1. the reaction Hf(N(CH3)2)3(NH3)(Cp)* → Hf(N(CH3)2)3(NH2)(Cp)* + H* on Hf/N-terminated HfN(100): r2SCAN+rVV10//rev-vdW-DF2 (remark: the same calculation in rev-vdW-DF2 missed its lab check; a much lower path may exist) Ea from the adsorbed reactant 1.65 eV
2. surface reaction HCOOH_ads → HCOO_ads + H_ads on Rh(211) with 9.4 × 10¹⁴ cm⁻² of preadsorbed CO, A = 1.07 nm²: RPBE//rev-vdW-DF2 (remark: the reactant is unbound in this method, so this means little) Ea from the adsorbed reactant 1.38 eV
3. reaction Ir(MeCp)(cod)* → Ir(cyclo[CCH2CH2CHCHCH2CH2CH])(MeCp)* + H* on Ir(111) precovered with 3.7 NH per nm², 1.61 nm² cell, cod: 1,5-cyclooctadiene: optB88-vdW//rev-vdW-DF2 (remark: the same calculation in rev-vdW-DF2 missed its lab check on clean surfaces' barriers; the layer has a lower arrangement that the search missed; the search may have missed a lower arrangement of the layer) Ea from the adsorbed reactant 1.15 eV
4. dissociation of adsorbed N2H4 into 2 adsorbed NH2 on Mo(321) with 2.7 preadsorbed CH2CHCH2 per nm², A = 1.11 nm²: r2SCAN+rVV10//rev-vdW-DF2 (remark: the same calculation in rev-vdW-DF2 missed its lab check on clean surfaces' barriers; the layer rearranges into a higher form than its reference, and a lower one may exist) Ea from the adsorbed reactant 0.15 eV
5. formation of CH3* and SiH3* from SiH3CH3* on the Si-terminated (111) face of CoSi2 precoated with silicon at 16.1 at./nm², A = 1.12 nm²: optB88-vdW//rev-vdW-DF2 (remark: the same calculation in rev-vdW-DF2 missed its lab check on clean surfaces' barriers) Ea from the adsorbed reactant 1.59 eV, reverse reaction barrier with respect to separately adsorbed products 2.57 eV, transition-state energy relative to the gas-phase reactant 1.27 eV, ΔETS relative to the clean surface (gas-phase reference for both) -0.19 eV
6. fragmentation of surface-bound SiHOCH3 into CH3O and SiH adsorbates on ZrSi2(021) (Si as the terminating layer, unit cell edges c < a < b): r2SCAN+rVV10//rev-vdW-DF2 (remark: the same calculation in rev-vdW-DF2 missed its lab check) Ea from the adsorbed reactant 0.60 eV
7. elementary step CH3CHCH* + * → CH3CCH* + H* on Ni2Al3(10-11) with Al termination: RPBE//rev-vdW-DF2 Ea from the adsorbed reactant 0.55 eV
8. reaction Ni(Cp)* → Ni* + (Cp)* on Al-terminated NiAl(100): r2SCAN+rVV10//rev-vdW-DF2 (remark: the same calculation in rev-vdW-DF2 missed its lab check; a much lower path may exist; the saddle is mainly another motion than the bond's breaking) Ea from the adsorbed reactant 1.28 eV
9. the reaction Ru(C6H6)(chd)* → Ru(chd)* + C6H6* on Ru(10-11), chd: 1,3-cyclohexadiene: rev-vdW-DF2 (remark: this method missed its lab check; the path may rise further; only an estimate, as no saddle converged; further bonds break past the saddle) Ea from the adsorbed reactant 0.61 eV, transition-state energy relative to the gas-phase reactant -1.35 eV
10. Cl loss from RuCl4* to give RuCl3* and Cl* on the Al-terminated (100) facet of RuAl already carrying 14.9 Al adatoms per nm², A = 1.07 nm²: optB88-vdW//rev-vdW-DF2 (remark: the same calculation in rev-vdW-DF2 missed its lab check on clean surfaces' barriers; an adsorbed state may be short-lived; the saddle has no imaginary mode on a rigid slab; the layer is metastable; the saddle is mainly another motion than the bond's breaking) Ea from the adsorbed reactant 0.08 eV
11. reaction C2H2* → 2 CH* on Al/Cu-terminated θ-CuAl2(101): rev-vdW-DF2 (remark: this method missed its lab check; the saddle has no imaginary mode on a rigid slab) Ea from the adsorbed reactant 1.64 eV, transition-state energy relative to the gas-phase reactant -0.37 eV
12. bond scission in adsorbed SiClCH3 yielding SiCH3* + Cl* on the Si/Ti-terminated (131) plane of the C54 polymorph of TiSi2 (Miller indices for a < b < c): r2SCAN+rVV10//rev-vdW-DF2 (remark: the same calculation in rev-vdW-DF2 missed its lab check) Ea from the adsorbed reactant 0.04 eV
13. the reaction CH2CH* → CH2C* + H* on Si/Ti-terminated Ti5Si3(0001): rev-vdW-DF2 (remark: this method missed its lab check; the program warned about an electronic state) Ea from the adsorbed reactant 0.82 eV
14. the reaction AlCpI2* → AlI2* + (Cp)* on Al-terminated D023-ZrAl3(110): r2SCAN+rVV10//rev-vdW-DF2 (remark: the same calculation in rev-vdW-DF2 missed its lab check) Ea from the adsorbed reactant 0.43 eV, transition-state energy relative to the gas-phase reactant -2.00 eV
15. reaction Ni(iPr-dad)2* → Ni(iPr-dad)* + iPr-dad* on Ni/Si-terminated NiSi(010) (axes b < a < c), iPr-dad: 1,4-diisopropyl-1,4-diazabutadiene: optB88-vdW//rev-vdW-DF2 (remark: the same calculation in rev-vdW-DF2 missed its lab check; the surface itself rearranges; the barrier may be far too high, as the path may not begin at the reactant's lowest pose; the saddle is mainly another motion than the bond's breaking) Ea from the adsorbed reactant 0.75 eV, transition-state energy relative to the gas-phase reactant -2.65 eV
16. the reaction CH2NH2* → CH2* + NH2* on Al/Cu-terminated η2-CuAl(001) (axes b < c < a): r2SCAN+rVV10//rev-vdW-DF2 (remark: the same calculation in rev-vdW-DF2 missed its lab check) Ea from the adsorbed reactant 1.65 eV
17. the reaction SiH3CH3* → SiH2CH3* + H* on Si-terminated tetragonal WSi2(112) precovered with 4.0 N(CH3)2 per nm², 1.24 nm² cell: RPBE//rev-vdW-DF2 (remark: the reactant is unbound in this method, so this means little) Ea from the adsorbed reactant 1.64 eV
18. MoSi2(110) surface step MoOCl(a) → MoCl(a) + O(a) (tetragonal phase, Mo/Si-terminated): rev-vdW-DF2 (remark: this method missed its lab check; the saddle has no imaginary mode on a rigid slab) Ea from the adsorbed reactant 1.35 eV
19. elementary step RuCl4* → RuCl3* + Cl* on RuSi(110) (CsCl structure, Ru/Si termination) precovered with 4.1 I nm⁻², A = 0.97 nm²: optB88-vdW//rev-vdW-DF2 (remark: the same calculation in rev-vdW-DF2 missed its lab check on clean surfaces' barriers; the layer rearranges into a higher form than its reference, and a lower one may exist; an adsorbed state may be short-lived; the saddle has no imaginary mode on a rigid slab) Ea from the adsorbed reactant 0.60 eV
20. dissociation of adsorbed SiH2I2 into SiHI2* and H* on Si-terminated Mo3Si(110) bearing 3.7 N(CH3)2 per nm², A = 1.35 nm²: r2SCAN+rVV10//rev-vdW-DF2 (remark: the same calculation in rev-vdW-DF2 missed its lab check on clean surfaces' barriers; the layer rearranges into a higher form than its reference, and a lower one may exist; the search may have missed a lower arrangement of the layer) Ea from the adsorbed reactant 0.26 eV, reverse reaction barrier with respect to separately adsorbed products 0.25 eV, ΔETS relative to the clean surface (gas-phase reference for both) 0.55 eV